Computed values

## GaAl2As2P (No. 8), (010) surface plane, 10.0-Å-thick slab
PET-MAD-S 1.6+D3(BJ) (machine-learned potential) results
surface energy: 1.00 J/m^2

## LiAuSn (No. 194), (10-10) surface plane, 16.4-Å-thick slab
PBE results
electronic DOS in a window of about ±0.2 eV centered on the Fermi energy: 0.308 states/eV per atom

## ordered InSe0.5S0.5 (No. 160), free-standing 2D crystal, 3-layer slab
HSE06@PBE results
remark: doubtful
electron affinity: 4.86 eV

## TiSSe, neutral Se vacancy in a sheet, 36-atom cell
PBEsol results
remark: doubtful
workfunction: 5.31 eV

## MnZnCl4 (No. 12)
rVV10 results
remark: without LO-TO splitting
highest Γ-point phonon frequency: 246 cm-1

## ordered Sn0.2Si0.1Ge0.7 (No. 8), neutral tin monovacancy (V_Sn) (next to 3 Ge and 1 Si), 30 atoms per supercell
LDA results
electronic DOS in a window of about ±0.4 eV centered on the Fermi energy: 0.229 states/eV per atom

## ordered Mg0.5Zn0.5Se (No. 156), gallium-on-zinc substitution (Ga_Zn), on 1 of 9 sublattice sites
PBEsol results
substitution energy: 1.03 eV

## W3Ge2Si4 (C2/m), (110) surface, 7.6 Å film
SevenNet-l3i5 (machine-learned potential) results
surface energy: 1.93 J/m^2